Computed values

crystal	case	theory	remark	Ti seg. energy vs. mid-film position (favorable when negative) [eV per Ti]
substrate-free HfO2 film 6 cation layers thick, cut parallel to the (101) plane of the tetragonal P42/nmc crystal	indexed on a 3.6 × 3.6 × 5.2 Å cell, bare, doped with 1 Ti for Hf per 45 Å² cell, dopants in the second cation layer	one-shot HSE06 on r2SCAN+rVV10 orbitals and geometries	the same calculation in r2SCAN+rVV10 missed its lab check; the doped film is only metastable	-0.133
free-standing (001) slab of polar orthorhombic (Pca21) ZrO2 with 6 cation layers	polar c direction, each 53 Å² 1×2 cell carrying 2 OH⁻ on its positive polar surface and as many H⁺ on its negative one, with 1 Ti in place of Zr in the outermost cation plane on the negative side	r2SCAN+rVV10	this method missed its lab check	-0.590
free-standing (100) slab of polar orthorhombic (Pca21) Hf0.5Zr0.5O2 with 6 cation layers	polar axis c, Hf and Zr in alternate planes, 1×2 cell, bare, doped with 1 Ti for Hf per 51 Å² cell, dopants in the outermost cation layer at the face with the lower vacuum level before doping	PBEsol on r2SCAN+rVV10 geometries	the same calculation in r2SCAN+rVV10 missed its lab check; the doped film is only metastable with the dopants in the middle	-0.811